Computed values

At the ωB97M-V/SMD//B3LYP-D4 with no outer waters level, the aqueous conversion of [Hg(NH2OH)2(H2O)3]²⁺ (distorted square pyramidal, singlet, ligand bound by 2 amine N, protonated at O on N ×2) to [Hg(NH2OH)2(H2O)]²⁺ (T-shaped, singlet, ligand bound by 2 amine N, protonated at O on N ×2) (balanced by liquid water; ligand, in any protonation state: hydroxylamine) (remark: not checked against measurements) shows a standard Gibbs free energy change at 25 °C of 15.1 kJ mol⁻¹.
At the ωB97M-V//ωB97X-D3(BJ) level, an intermediate minimum on the potential energy surface for the gas-phase ligand exchange RuCl4 + AlI3 → RuCl3I + AlClI2 (spin multiplicity 1, containing both the breaking and the forming bonds) (remark: not checked against measurements; a ground state's spin is unsure; spin-contaminated) shows an enthalpy change from the free reactants at 298 K of -97.9 kJ mol⁻¹.
At the HSE06 on r2SCAN geometries level, an O atom (bonded to 1 In, 1 Ga and 1 Zn; 3.02 Å from the defect) at an O vacancy holding one H (charge -1; as H on metal; the missing O was bonded to 3 In and 1 Ga; nearest metals In at 2.0 Å, Ga at 2.1 Å, In at 2.2 Å, In at 2.2 Å and Zn at 3.3 Å) in amorphous oxide with a metal composition of In:Ga:Zn = 3:1:2 (remark: such values missed their lab check; a learned potential made the glass; it may ionize in a larger cell; metals trap two of the electrons, and in HSE06 such forms are almost never as stable as charge +1) shows a ¹⁷O quadrupolar coupling constant C_Q of 5.19 MHz.
At the r2SCAN meta-GGA level, an Ga3≡N• dangling bond near the SiO$_{2}$/polar Al$_{0.25}$Ga$_{0.75}$N interfaces (0.9 Å into the Al0.25Ga0.75N from interface 2, the N face, (000-1), of Al0.25Ga0.75N against SiO2, total charge 0, reaction: N-H + H′2 → N-H′ + HH′) (remark: one path at one site in one model; only H's modes are counted; not checked against measurements) shows a zero-point energy correction to the forward activation energy, with hydrogen of 0.012 eV, a zero-point energy of the transition state minus that of the reactant state, with deuterium of 0.009 eV, a zero-point shift of the backward barrier, protium of 0.012 eV, a zero-point energy correction to the reverse barrier for deuterium of 0.008 eV, a ΔE$_{ZPE}$ (reaction, H) of 0.000 eV and a zero-point energy correction to the reaction energy, with deuterium of 0.000 eV.
According to harmonic transition-state theory on r2SCAN+rVV10//rev-vdW-DF2, the reaction Si2H6* → 2 SiH3* on Ru/Si-terminated CsCl-type RuSi(110) precovered with 3.1 PF3 per nm² (0.97 nm² cell) (remark: the same calculation in rev-vdW-DF2 missed its lab check on clean surfaces' barriers; the barrier may be too low, as DFT didn't follow the whole path) has a log10 of the reverse rate coefficient in s⁻¹ per surface site at 300 °C, for unit coverages of the reacting species of 1.4 and a base-10 logarithm of the reaction probability per incident gas molecule at 300 °C, if not blocked by the layer of 0.0.
At the r2SCAN+rVV10 with HSE06 band edges level, gold incorporated on the bismuth sublattice in BiSbTe$_{3}$ (P2/m, monoclinic) (chemically ordered alloy, elemental reservoirs (Δμ$_{i}$ = 0 for all species)) (remark: an unsure finite-size correction; not checked against measurements) shows a formation energy ΔE$_{f}$ with the Fermi level at the center of the bandgap of 0.76 eV and a thermodynamically stable charge state at E$_{F}$ = E$_{VBM}$ + E$_{g}$/2 of -2 e.
At the RPBE on rescaled r2SCAN geometries level, a free-standing 0.39 nm thick (101) film of ditantalum silicide (I4/mcm, tetragonal) (6-atomic-layer slab, Ta-terminated on both sides, unrelaxed spacing of 0.34 Å to the subsurface Si layer) shows an electronic density of states at the Fermi energy, N(E$_{F}$) of 0.959 states/(eV atom).
At the PBEsol ΔSCF on r2SCAN+rVV10 geometries level, an O atom (bonded to C, and to Ge of the surface) of intact adsorbed EtCOOH on bare Ge(100) in the p(2×2) buckled-dimer reconstruction (adsorption density 0.78 nm⁻²) (remark: not checked against measurements; less sure, as electrons probably drifted into a level that the hole pulls down) shows a ΔE$_{B}$(O 1s) relative to gaseous CH3CH2COOH, O bonded to C of -0.30 eV.
According to r2SCAN+rVV10, a Cl atom (in ClHOSb; bonded to Sb) of the adsorbed product of the step O-SbCl2* + H2O → O-SbCl(OH)* + HCl (earlier: SbCl3 binds at O-H and loses Cl as HCl) on α-cristobalite SiO$_{2}$(101) surface with 4.9 single silanol groups per nm² (adsorption density 0.61 nm⁻²) (remark: the product may have lower forms) has a d(Cl–Sb) of 2.35 Å and a height along the surface normal, measured from the adsorbate-free slab's topmost heavy atom of 2.5 Å.
According to DD-PBE0 on HSE06 geometries, a pair made of aluminum incorporated on the zirconium sublattice and lanthanum incorporated on the zirconium sublattice in HZO (Pc, monoclinic) (polar orthorhombic phase, Hf and Zr in alternate (001) planes, charge -1, spin 1/2, about C1 symmetry, nucleus: Al with 4 O at 1.82 to 1.87 Å, part of the defect, 2.82 Å from the atom with the most spin) (remark: this charge is never the stable one) has a quadrupole coupling constant C$_{Q}$(²⁷Al) of -8.98 MHz and a Voronoi atomic spin population ρ of -0.005 electrons.
At the r2SCAN meta-GGA level, a Ga atom (bonded to 4 O; 2.46 Å from the defect) at interstitial H (charge -1; as a hydroxyl; nearest metals Ga at 2.5 Å, Ga at 2.5 Å, Ga at 2.6 Å, Ga at 2.6 Å and Ga at 2.9 Å) in a-In-Ga-O (cation ratio In:Ga = 1:5) (remark: such values missed their lab check; a learned potential made the glass; metals trap two of the electrons, and in HSE06 such forms are almost never as stable as charge +1; includes a lasting rearrangement of the glass) shows a NQCC C_Q for Ga-71 of 30.1 MHz and an electric field gradient asymmetry parameter of 0.37.
According to HISS, Cr on Zn's site in zinc-blende ZnS (F-43m) (net spin 3 μB at charge +1 and 4 μB at charge 0) has a configuration coordinate displacement ΔQ for the +1/0 transition of 2.50 amu^½ Å and a max. atomic displacement, +1/0 of 0.19 Å.
According to r2SCAN meta-GGA, a single Cl atom inserted into amorphous Ru$_{72}$B$_{28}$ (avg. over cells, lowest-energy site occupancy 1/2, equilibrium with Cl$_{2}$ (ideal gas)) (remark: not checked against measurements; a most stable site has a host atom moved to another place, and a lower one may have been missed; a site's energy may be too low, if the glass itself settled; a cell of the glass isn't fully settled; a learned potential made the glass) has a log₁₀(p/bar) of the gas at 25 °C of 74.4, a log₁₀(p/bar) of the gas at 100 °C of 61.4 and a log₁₀(p/bar) of the gas at 400 °C of 38.2.
At the DD-RSH-CAM level, bromine incorporated on the selenium sublattice in orthorhombic antimony selenide (Wyckoff 4c, CN = 3 (Sb), d$_{avg}$ = 2.76 Å) (remark: a lower state may be missing; this method missed its lab check) shows a highest stable charge state of 1 e and a lowest value of q among the stable charge states of -1 e.
According to r2SCAN on r2SCAN+rVV10 geometries, a Mo atom (bonded to O and 4 Cl, and to O of the surface) of intact adsorbed MoOCl4 on hydroxylated anatase TiO2(001), with 4.7 terminal OH per nm² (coverage 0.78 per nm²) (remark: the real surface's full reconstruction is left out; less sure, as electrons probably drifted into a level that the hole pulls down) has a Bader charge on Mo in the core-hole state, including the charge of the hole of 2.07 e and a number of electrons gained by the adsorbate on core-hole formation from Bader analysis, which overestimates the charge transfer of 0.21.
According to G0W0@ωB97X-D3(BJ)//ωB97X-D3(BJ), gaseous Sc(OH)(OEt)2 (name: diethoxo(hydroxo)scandium) (remark: not checked against measurements) has a binding energy of occupied level 1, counted from the highest, with levels of like energy grouped of 9.8 eV, a binding energy of occupied level 2, counted from the highest, with levels of like energy grouped of 10.2 eV, a binding energy of occupied level 3, counted from the highest, with levels of like energy grouped of 11.2 eV, a binding energy of occupied level 4, counted from the highest, with levels of like energy grouped of 13.1 eV, a binding energy of occupied level 5, counted from the highest, with levels of like energy grouped of 13.4 eV and a binding energy of occupied level 6, counted from the highest, with levels of like energy grouped of 14.0 eV.